First-principles data

According to HSE06 (partly with r2SCAN force constants) + T-matrix and Boltzmann transport, Si on the In site (Si_{In}) in InAs (q = +1, without phonon-carrier scattering) (remark: the same calculation in r2SCAN missed its lab check on dopants that give free carriers; the defect's scattering is probably a little low) has a lattice thermal conductivity at 300 K (1e17 defects/cm³) of 27.2 W/(m K), a lattice thermal conductivity at 300 K (1e18 defects/cm³) of 27.1 W/(m K), a lattice thermal conductivity at 300 K (1e19 defects/cm³) of 25.9 W/(m K), a lattice thermal conductivity at 300 K (1e20 defects/cm³) of 19.4 W/(m K) and a lattice thermal conductivity at 300 K (1e21 defects/cm³) of 9.09 W/(m K).